Within HSE06 on r2SCAN geometries, an H atom (neighbours Zn at 1.66 Å (which has 3 O), In at 2.03 Å (5 O); nearest O at 2.49 and 2.69 Å) at an O vacancy holding one H (charge -1; as H on metal; the missing O was bonded to 2 In and 2 Zn; nearest metals Zn at 1.6 Å, Zn at 2.2 Å, In at 2.3 Å, In at 2.6 Å and Zn at 3.1 Å) in InGaZnO4 in the amorphous phase (remark: such values missed their lab check, which had only other elements; a learned potential made the glass; it may ionize in a larger cell; metals trap two of the electrons, and in HSE06 such forms are almost never as stable as charge +1; includes a lasting rearrangement of the glass) is found to have a nuclear quadrupole coupling constant C_Q of ²H of 0.047 MHz and an EFG tensor asymmetry of 0.67.

Within rev-vdW-DF2//r2SCAN+rVV10, the etch step (*O)SiF3 + CH2F2(g) → *OCH2F + SiF4(g) (CH2F2 breaking the last Si-O back bond; once the site has reacted with 2 HF) on OH-terminated amorphous SiO2 (4.1 OH nm⁻²) (reacting Si initially has nearest neighbors F at 1.56, 1.57 and 1.57 Å and O at 1.60 Å and loses its bond to the one at 1.60 Å, 1.45 nm² cell) (remark: r2SCAN+rVV10 missed its lab check on barriers; one patch of a glass that a learned potential made; one site of one small amorphous model; the surface is metastable, as it has a lower form) is found to have a barrier height ΔE‡ above the adsorbed pre-reaction complex of 1.98 eV, a barrier height relative to the separated reactants of 1.70 eV, a transition-state energy relative to the adsorbed products of 1.88 eV and an overall activation energy (maximum energy rise from any state to any later state, desorption included) of 1.98 eV.

Within r2SCAN, an O atom (bonded to 2 Ga and 1 Zn; 2.98 Å from the defect) at interstitial H (charge -1; as a hydroxyl; nearest metals Ga at 2.4 Å, Zn at 2.4 Å, Ga at 2.7 Å, Ga at 2.8 Å and Ga at 2.8 Å) in amorphous gallium-zinc oxide (1:1 Ga:Zn) (remark: such values missed their lab check; a learned potential made the glass; metals trap two of the electrons, and in HSE06 such forms are almost never as stable as charge +1; includes a lasting rearrangement of the glass) is found to have a ¹⁷O C_Q of 5.75 MHz and an EFG tensor asymmetry of 0.23.

Within collision-limit rate theory on r2SCAN-D4//ωB97X-D3(BJ), the gas-phase insertion ScCl3 + SiCl2 → Sc(SiCl3)Cl2 (remark: the same calculation in ωB97M-V missed its lab check on rates; no saddle was found, and the real rate may be far lower; may be far slower at low pressure) is found to have a log10 rate constant (upper bound, cm3 molecule-1 s-1, 100 °C, high-P limit) of -9.5, a log10 rate constant (upper bound, cm3 molecule-1 s-1, 200 °C, high-P limit) of -9.5, a log10 rate constant (upper bound, cm3 molecule-1 s-1, 300 °C, high-P limit) of -9.5 and a log10 rate constant (upper bound, cm3 molecule-1 s-1, 400 °C, high-P limit) of -9.4.

MoCl5 adsorbed on a full inhibitor layer of aniline (bound by aniline + OH* → C6H6N* + H2O; 4.5 per nm²), less one molecule per cell, on amorphous Al2O3 surface with an OH density of 7.2 nm⁻² (10 Pa gas pressure, 1.11 nm² cell) was studied in transition-state theory on optB88-vdW//r2SCAN+rVV10 (remark: not checked against measurements; one patch of a glass that a learned potential made; the adsorbed precursor has a lower state, perhaps behind a barrier; the slab has a lower form; with estimated vibrations), where its log10 θ_mol,eq (fractional, non-reactive) at 400 °C equals -7.2.

Within ωB97M(2)//PBE0-D3(BJ), the gas-phase reaction Ti(NMe2)3(acac) → Ti(NMe2)2(acac) + NMe2 (acac: acetylacetonato) (remark: not checked against measurements) is found to have a bond-breaking enthalpy at 298 K of 270.4 kJ mol⁻¹.

Within PBEsol, sodium at an interstitial site (Na_i) in germanium (charge state +1) is found to have a nearest-neighbor Na–Ge distance (4 Ge atoms) of 2.62 Å and a d(Na–Ge) for the 5th–10th nearest Ge atoms of 2.90 Å.

Within transition-state theory on ωB97M-V//PBE0-D3(BJ), the gas-phase reaction MoCp2H2 + NH3 → MoCp2H(NH2) + H2 (remark: not checked against measurements; the barrier from the reactants' complex may be much higher) is found to have a log10 of the rate per molecule in s⁻¹ at a co-reactant partial pressure of 100 Pa and 200 °C of -27.8, a log10 of the rate per molecule in s⁻¹ at a co-reactant partial pressure of 100 Pa and 300 °C of -22.3 and a log10 of the rate per molecule in s⁻¹ at a co-reactant partial pressure of 100 Pa and 400 °C of -18.5.

Within r2SCAN on PBEsol geometries, randomly distributed H interstitials in ruthenium (P63/mmc) (3.1 for every 100 atomic sites of the perfect crystal) is found to have a Fermi-level DOS per atom of 0.85 states/(eV atom).

An O atom (bonded to 3 In and 1 Ga; 3.98 Å from the defect) at interstitial H (charge -1; as H on metal; nearest metals In at 1.9 Å, In at 2.0 Å, Ga at 3.0 Å, In at 3.1 Å and In at 3.4 Å) in amorphous indium-gallium oxide (3:1 In:Ga) was studied in HSE06 on r2SCAN geometries (remark: such values missed their lab check; a learned potential made the glass; usually not the lowest form at this charge; includes a lasting rearrangement of the glass), where its ¹⁷O C_Q equals -2.71 MHz.

amorphous indium gallium zinc oxide (In:Ga:Zn = 10:1:1 in atomic ratio) with interstitial oxygen (O_a–O_b peroxo species when q = 0, r(O_a–Zn) = 2.10 Å, r(O_a–In) = 2.28 Å, r(O_b–In) = 2.18, 2.19, 2.37 Å) was studied in HSE06 (relaxed in HSE06) (remark: a learned potential made the glass; not checked against measurements, and a related check on crystals missed; one site in one model; includes a lasting rearrangement of the glass), where its U_eff equals -0.87 eV.

Within LDA, monoclinic (P21/c) HfO2 with Si on 12.5% of the cation sites (stress-free, one quasi-random Hf28Si4O64 cell) (remark: not checked against measurements; the monoclinic phase is strongly distorted) is found to have a shortest edge length of the pseudo-cubic unit cell of 5.016 Å, an intermediate pseudo-cubic cell parameter of 5.027 Å and a longest pseudocubic lattice constant of 5.250 Å.